DFT results

When the gas-phase reaction CrBr4 → CrBr3 + Br is calculated with CCSD(T)//PBE0-D3(BJ) (remark: the program warned about an electronic state), the BDE_298 is 223.9 kJ mol⁻¹.